First-principles data

MACE-MPA-0 (machine-learned potential) gives ZrRuN2 in P4/mmm a bulk modulus of 278 GPa.
EAM (force field) gives TaMo₂ in I4/mmm (remark: without LO-TO splitting) a highest zone-center phonon frequency of 226 cm⁻¹.
GFN1-xTB (tight binding) predicts that Ga₂Al₄NP₅ in P3m1 has a shear modulus (Hill average) of 34.78 GPa, a Young's modulus (Hill average) of 89.79 GPa, an elastic constant C11 of 122.4 GPa, an elastic constant C12 of 54.55 GPa, an elastic constant C13 of 37.78 GPa and an elastic constant C33 of 139.2 GPa.
PBEsol gives TiV₃O₈ in Cmmm a formation energy of -2.59 eV per atom.
PET-OMat-S (machine-learned potential) gives double perovskite Ba₂ScNbO₆ a volume of 14.5 Å³ per atom.
PBEsol+D3 gives a sheet of Bi2AsSb3Se4Te5 a calculated band gap of 0.56 eV.
SevenNet-l3i5+D3(BJ) (machine-learned potential) gives MgSnO₂ in Imma (+1% uniaxial strain along [010]) a volume of 16.7 Å³ per atom.
SevenNet-0 (machine-learned potential) gives NaAlTe₂ in I4/mcm (at 1 GPa) a volume of 28.6 Å³ per atom.
HSE06@PBE gives InY₂AlN₄ in P3m1 (+1% biaxial strain in the (0001) plane, other dimensions held) (remark: doubtful: differences from other cells or methods may come from unequal k-meshes, smearings or other settings) a calculated band gap of 1.99 eV.
LDA gives HfSSe in P3m1 a bulk modulus of 45 GPa.
PBEsol gives NiPd₂In in F4̄3m (at 2 GPa) a volume of 14.6 Å³ per atom.
LDA predicts that SrFePbBi in I4/mmm (remark: not the ground state) has a formation energy of -0.08 eV per atom.
r²SCAN gives TaMo3S8 in Pmm2 (remark: doubtful: it includes the strain energy of another functional's geometry) a formation energy of -1.03 eV per atom.
PBE predicts that InPb3 in Fm-3m has a density of states within about 0.2 eV of the Fermi level of 0.629 states/eV per atom.
PBE predicts that L12 Ni₃Mn has a net magnetic moment of 1.13 μB per atom. In experiments on it, the saturation moment per atom is 1.1 μB (Cu3Au type, 0 K, ordered).
PBEsol gives Fe₅Co₂Pd₂Ni in Amm2 (+2% uniaxial strain along [100], other dimensions held) a net magnetic moment of 1.87 μB per atom.